Computed values

We ran HISS on a Ga interstitial (Ga_i) in monoclinic Ga2O3 (net spin 1 μB at charge +2 and 0 μB at charge +1) (remark: one charge is never the lowest (negative U); such barriers missed their lab check, and real ones can be far lower) and found that its classical activation energy for electron capture at charge +2, from the CC diagram is 0.00 eV and its Eb (Marcus), electron capture, q = +2 is 0.01 eV.
We ran DD-r2SCAN on Fe incorporated on the Si sublattice (Fe_Si) in quartz (SiO2) (P3_221) (net spin 3 μB at charge +1 and 4 μB at charge 0) (remark: the carrier changes its orbital on the way; from an extrapolated curve; such barriers missed their lab check, and real ones can be far lower) and found that its classical hole trapping barrier from configuration-coordinate potential energy curves, defect charge 0 before capture is 0.09 eV.